Computed values

When Hf2ZrNbO8 (P-4m2) (+1.5% uniaxial strain along [110]) is calculated with DFT-PBE (remark: doubtful: the average over energy may be far from the value at the Fermi level itself, and can even change the other way), the density of states within about 0.4 eV of the Fermi level is 0.259 states/eV per atom.